Computed values

## Hf2TiNb3C2 (P3m1)
PET-OMat-S (machine-learned potential) results
formation energy: -0.35 eV per atom

## Pb2SnS2Te (P-3m1)
DFT-r2SCAN results
formation energy: -0.50 eV per atom